We ran r2SCAN on PPaPt (P-6m2, no. 187) and found that its E_form is -1.3 eV atom⁻¹.

We ran r2SCAN on CsLaP4O12 (P21) and found that its E_form is -2.7 eV atom⁻¹.

When hafnium oxysulfide (HfOS) (P2_13, no. 198) is calculated with the Bethe-Salpeter equation (on r2SCAN's bands), the total oscillator strength density of the lowest-lying bright exciton is 2.15 per nm³, the exciton singlet–triplet splitting is 85.7 meV, the Eb^BSE (lowest singlet exciton) is 0.345 eV and the splitting between the lowest singlet and the lowest bright exciton is 0.000 meV.

We ran r2SCAN+rVV10 on tolbachite (CuCl2) (C2/m) and found that its principal EFG component Vzz at Cu is -12.14 10²¹ V/m², its Cu quadrupolar asymmetry parameter ηQ is 0.03, its ν_NQR(⁶³Cu) is 32.29 MHz and its ⁶³Cu quadrupole coupling constant is 64.57 MHz.

When tungsten(VI) iodide (WI6) (R-3, no. 148) is calculated with r2SCAN+rVV10, the E_form is -0.1 eV atom⁻¹.

We ran r2SCAN on CaGa7Pt2 (I4/mmm, no. 139) and found that its theoretical electronic band gap is 0.0 eV.

We ran r2SCAN on lithium thulium oxide (LiTmO2) (I4_1/amd, no. 141) and found that its density is 7.20 g/cm3 and its energy above the lowest-energy combination of other phases is 9 meV atom⁻¹.

When MoRu2Ge5 (C2) is calculated with the learned potential PET-MAD, at its own relaxed structure and not DFT's, the MLIP-relaxed volume is 15.56 Å3/atom, the MLFF-predicted E_form after MLFF relaxation is -0.164 eV atom⁻¹ and the formation energy with respect to competing phases, with relaxations and energies from the same ML interatomic potential is 92 meV atom⁻¹.

We ran r2SCAN on lithium aluminium sulfate (LiAl(SO4)2) (C2/m, no. 12) and found that its E_form is -2.0 eV atom⁻¹.

When Lu3MgPd4 (Im-3m, no. 229) is calculated with r2SCAN, from the optical spectrum, the Drude plasma frequency is 6.28 eV.

We ran r2SCAN+rVV10 on Hf5Si3N (Cmcm) and found that its E_form is -1.0 eV atom⁻¹.

We ran r2SCAN+D4 on AgCuI2 (P-4m2) and found that its E_form is -0.2 eV atom⁻¹.

When Ga2H4N2Te11 (P1, no. 1) is calculated with HSE06 with spin-orbit coupling, the energy gap Eg from the HSE06 hybrid functional with spin–orbit interaction is 1.05 eV, the HSE06 spin splitting at the valence band maximum is 106 meV, the HSE06 spin-splitting energy ΔE at the CBM is 129 meV, the HSE06 VBM valley splitting is 106 meV and the Eg^dir − Eg (HSE06+SOC) is 0.28 eV.

We ran r2SCAN+rVV10 on CuIn2Te3Br (P1) and found that its cell volume per atom is 33 Å3/atom.

We ran PBEsol on HgNb3S6 (P-6m2, no. 187) (wavelength: 555, thickness: 200) and found that its CIE b* is 0.00, its chroma C* is 10, its total solar absorptance of a smooth, flat surface is 57 %, its visible light transmission (VLT) at 200 nm film thickness is 0.0 %, its hyperbolic window width ΔE is 0.00 eV and its reflectance contrast between polarisations at 555 nm is 5 points.

When ordered SiI0.5Br0.5 (P3m1, no. 156) is calculated with r2SCAN+D4, the cell volume per atom is 29 Å3/atom.

When Al7CTi2 (R-3m, no. 166) is calculated with PBEsol, the E_form is -0.3 eV atom⁻¹.

We ran r2SCAN+rVV10 on Cu2I4Zn (I-42m, no. 121) and found that its E_form is -0.4 eV atom⁻¹.

When Ca3Ge3Ni2 (Cmcm, no. 63) is calculated with r2SCAN, the magnetic moment per atom is 0.0 Bohr magnetons per atom.

We ran HSE06 on GeLiS (R-3m, no. 166) and found that its E_form is -0.8 eV atom⁻¹.

We ran r2SCAN+rVV10 on LiLaPo2 (P3m1) and found that its magnetic moment per atom is 0.0 Bohr magnetons per atom.

When Bi2MgMn2 (P-3m1, no. 164) is calculated with r2SCAN+rVV10, the density is 7.17 g/cm3, the energy above the lowest-energy combination of other phases is 97 meV atom⁻¹ and the E_coh is 2.80 eV atom⁻¹.

When LiO2RbSn (C2/m, no. 12) is calculated with vdW-DF-cx, the magnetic moment per atom is 0.0 Bohr magnetons per atom.

When Br4ClCs (P2_1/m, no. 11) is calculated with r2SCAN+rVV10 with independent particles and HSE06's gap, at long wavelengths, the IPA birefringence Δn(0) in the static limit is 0.676 and the n(0) (IPA) is 2.07.